A-La2O3, Hf–Ge complex (Hf_La–Ge_La) | HSE06 | net spin moment at charge +2: 0 μB
Sm3InS6 [Pnnm], (010) surface, ending in half a plane of In over S | r2SCAN | γ_surf: 0.9 J m⁻²
CaSiN2 [Pbca], interstitial Si | r²SCAN with HSE06 band edges | number of unpaired spins in charge state -4: 0.00
AgInTeSe [Cc], Pm on Ag's site, in the growth that favours it most | r²SCAN+rVV10 with HSE06 band edges (remark: further charges may be stable) | E_form (EF at midgap): 2.15 eV
CaSc2O4 [Fd-3m], interstitial Ca | r²SCAN with HSE06 band edges (remark: further charges may be stable) | number of unpaired spins in charge state +2: 0.00 | number of unpaired spins in charge state +1: 1
C4H14F2N2O10P2U2 [P-1], (10-2) surface plane, outermost layer OF, subsurface 2 H | r²SCAN+rVV10 | occupied surface-state energy relative to the VBM: 0.21 eV | lowest empty surface level below the bottom of the conduction band: 0.43 eV | azimuthally averaged tensile surface stress: 0.2 N/m
In0.5Ga0.5TaO4 [P2/c], configurationally random alloy | HSE06 | computed energy gap: 5.2 eV
K3Ag3As2 [R-3m], Ge substituting for As | r²SCAN+rVV10 with HSE06 band edges | (+/0) charge transition level above the VBM: 0.17 eV | (+/0) charge transition level below the CBM: 1.47 eV | (0/−) charge transition level above the VBM: 0.78 eV | (0/−) charge transition level below the CBM: 0.85 eV